| Formula | Space group | System | Method | Remark | Result | experiment |
|---|---|---|---|---|---|---|
| Fe2Ni9As | P4/mmm | - | DFT (PBEsol) | - | a 3.505 Å; c-axis lattice parameter 10.53 Å; mass density 9.177 g/cc; ⟨d_NN⟩ 2.461 Å; distance from nickel to the closest atom in its first coordination shell 2.457 Å; longest Ni bond length in the first coordination shell 2.513 Å | - |
| Mg4S2SeTe | P3m1 | biaxially strained by +1% in the (0001) plane | DFT (PBEsol) | without LO-TO splitting | maximum zone-center phonon frequency (no LO-TO splitting) 353 cm^-1 | - |
| NiV2Ta3 | Cmmm | - | SCAN+rVV10 | - | density of states within about 0.2 eV of the Fermi energy 1.107 states/eV per atom | - |
| BiSnAg | I4mm | - | BEEF-vdW | doubtful | avg. Fermi velocity v_F 8.123 10⁵ m/s | - |
| TaSeS | R3m | R3m configuration, 15% heteroatomic pairs | rev-vdW-DF2 | - | calculated energy band gap 0.00 eV | TaSeS (1T, P-3m1): band gap 0 eV (a metal, no gap) |
| ordered ZnSe0.8Te0.2 | P3m1 | - | SevenNet-l3i5 (machine-learned potential) | without LO-TO splitting | maximum zone-center phonon frequency (no LO-TO splitting) 211 cm^-1 | - |
| Bi2AuAgSr2 | P-4m2 | - | DFT (PBEsol) | - | density of states within about 0.2 eV of the Fermi energy 0.094 states/eV per atom; polycrystalline shear modulus in the Voigt-Reuss-Hill approximation 21.01 GPa; E_VRH 55.03 GPa; c11 75.25 GPa; c12 37.74 GPa; c13 31.44 GPa | - |
| Ir3Ca2Si | R-3m | - | HSE06 hybrid DFT | - | calculated energy band gap 0.00 eV | - |